First-principles data

Task: estimate the PBEsol+DMFT result for HfPd2Co (#123).
Answer: maximum dynamically screened moment of a d shell in the paramagnetic state 0.598 μ_B, largest instantaneous d-shell magnetic moment 1.468 μ_B and effective mass enhancement 1.793

Q: What does PBEsol+DMFT give for Ta2Fe3Al (P4/mmm)?
A: The maximum dynamically screened moment of a d shell in the paramagnetic state is 0.766 μ_B, the largest instantaneous d-shell magnetic moment is 1.801 μ_B and the effective mass enhancement is 1.792.